Simulation summary

With SevenNet-l3i5 (machine-learned potential), we obtain for hexagonal MoNi3 in #194 a lowest Γ-point phonon frequency excluding acoustic modes (imaginary reported as negative) of 66.25 cm-1.

Calculations on an Ir substitutional on Ge in trigonal As2Ge2Te5 in #164 (1-in-8 replacement) with r²SCAN+rVV10 (remark: doubtful: the moment doesn't fit the electron count, so bands are partly filled on this k-mesh) yield a calculated energy gap between occupied and unoccupied states of 0.000 eV.

With r²SCAN+SOC, we obtain for orthorhombic ordered Hf0.5Zr1.5N in #38 a calculated energy gap of 0.00 eV.

Calculations on trigonal ordered K1.5Na1.5Bi in #156 with r²SCAN+SOC (remark: doubtful: it includes the strain energy of another functional's geometry) yield an E_form of -0.50 eV per atom.

Calculations on the (11-20) surface of Cs4HgP2 in R-3m (6.1 Å film) with DFT-HSE06 yield a calculated direct gap Eg,dir of 0.828 eV.

With WC, we obtain for a Mg substitutional on In in cubic AuCu4In in #216 (1-in-4 replacement) (remark: doubtful: it includes the strain energy of another functional's geometry) an energy of substitution of -0.72 eV.

Calculations on the monoclinic La2Ni (110) surface in #12 (10.5 Å thick) with DFT-r2SCAN yield a work function φ of 2.70 eV.

Calculations on the tetragonal MoNbO4 (100) surface in #119 (6.0 Å thick) with HSE12s+SOC (remark: doubtful: it includes the strain energy of another functional's geometry) yield a surface energy σ of 1.21 J/m2.

With HISS, we obtain for the (100) surface of Al5As3Sb2 in Imm2 (8.3 Å film) a valence band maximum below the vacuum level of 5.88 eV.

With DFT (LDA), we obtain for monoclinic ordered Al0.25In0.5Ga0.25P0.75Sb0.25 in #6 an average volume per atom of 24.3 Å³/atom.

Calculations on monoclinic AlGaMgSe2Te2 in #5 with PET-OMat-S+D3(BJ) (machine-learned potential) yield an E_form of -0.66 eV per atom.

With DFT-PBEsol, we obtain for tetragonal MgNNi in #123 a bulk modulus B of 138 GPa.

With GAM, we obtain for an Ag substitutional on In in rhombohedral InPd4Sc2Zn in #166 (1-in-4 replacement) a density of states within about 0.4 eV of the Fermi energy of 0.606 states/eV per atom.

With DFT-r2SCAN, we obtain for a Sb substitutional on Sn (site 2 of 3) in trigonal AuCu5Sn6 in #164 (16.7% Sb substitution) a length of lattice vector a of 4.196 angstrom, a cell length c of 15.31 angstrom, a mean dopant-site bond length (CN = 6) of 2.777 angstrom and a ΔV/V (per-atom volumes) of 0.536 %.

With DFT-PBEsol, we obtain for the (100) surface of CdHgZn3Se5 in Imm2 (8.2 Å film) a surface energy σ of 0.33 J/m2.

With DFT-HSE06, we obtain for the tetragonal C4NbTa2Ti (100) surface in #119 (4.4 Å thick) (remark: doubtful) a density of states within about 0.2 eV of the Fermi energy of 0.348 states/eV per atom.

With N12-SX, we obtain for rhombohedral As8Sc3Y5 in #166 an average volume per atom of 22.7 Å³/atom.

Calculations on the neutral H interstitial in tetragonal Cu6NiRh in #123 (32-atom supercell) with DFT-PBEsol yield a density of states within about 0.4 eV of the Fermi energy of 0.743 states/eV per atom.

Calculations on the tetragonal NbRu4Y3 (110) surface in #123 (9.3 Å thick) with HISS yield a calculated energy gap of 0.00 eV.

With DFT (LDA), we obtain for the tetragonal Fe2VW (110) surface in #123 (5.8 Å thick) a magnetic moment per atom of 0.07 μ_B/atom.

Calculations on a neutral vacancy on the Ti sublattice in tetragonal Pd4Ti4Zn in #139 (27-atom simulation cell, with respect to the elemental phases) with DFT-PBEsol yield a ΔEf of 2.09 eV.

Calculations on a neutral vacancy on the Te sublattice (site 1 of 3) in monoclinic ordered MoReS2.5Te1.5 in #6 (48-atom simulation cell, with respect to the elemental phases) with MS-B86bl (remark: doubtful: it includes the strain energy of another functional's geometry) yield a ΔEf of 0.82 eV.

With MS0, we obtain for a neutral Co antisite on the Ag site (site 2 of 2) in monoclinic Ag2Co3Cu3 in #8 (24-atom simulation cell, with respect to the elemental phases) (remark: doubtful: it includes the strain energy of another functional's geometry) a ΔEf of -0.68 eV.

Calculations on the (100) surface of VRhAs in Pnma (6.0 Å film) with DFT-PBEsol yield a magnetic moment per atom of 0.00 μ_B/atom.

Calculations on a P substitutional on C (site 5 of 6) in trigonal C6Cr3NbTa2 in #156 (1-in-24 replacement) with DFT-PBEsol yield a density of states within about 0.4 eV of the Fermi energy of 0.564 states/eV per atom, a spin polarization near the Fermi level of 27.43 %, a cell spin magnetic moment of 14.65 Bohr magnetons and a largest atomic spin magnetic moment of 1.476 Bohr magnetons.

Calculations on Nb substituting for Mo in Sn2Mo2S7Te in Cm (1 in 6) with DFT-r2SCAN yield a density of states within about 0.4 eV of the Fermi energy of 0.368 states/eV per atom.

Calculations on a neutral vacancy on the Rh sublattice (5-fold site) in tetragonal CaGe2Rh2 in #129 (30-atom supercell) with DFT-r2SCAN yield an average outward movement of the atoms coordinating the defect site of -0.137 angstrom and a greatest distance moved by any host atom of 0.197 angstrom.

Calculations on monoclinic AuSb2Sn4 in #12 with DFT-PBEsol yield an average volume per atom of 28.0 Å³/atom.

With optPBE-vdW, we obtain for monoclinic Cd2S2SeTe3Zn4 in #5 (remark: doubtful: it includes the strain energy of another functional's geometry) a CdZn2STe2–CdZn2SSe2 mixing energy (C222 endmembers as reference) of 7.410 meV/atom.

With DFT-r2SCAN, we obtain for the tetragonal CoFe2NiPt2 (110) surface in #99 (3.7 Å thick) a surface energy σ of 2.18 J/m2.

Calculations on a (10-10)-oriented film of C3Nb4V2 (~9 Å slab cut parallel to {11-20} of the hexagonal parent structure, with Ta occupying the outermost Nb sites) with DFT-PBEsol yield a density of states within about 0.2 eV of the Fermi energy of 0.642 states/eV per atom, a spin polarization near the Fermi level of 17.85 % and a largest atomic spin magnetic moment of 0.314 Bohr magnetons.

Calculations on the (11-20) surface of Mg4IrPtSi2 in P-6m2 (6.3 Å film) with DFT-r2SCAN yield a surface energy σ of 1.34 J/m2.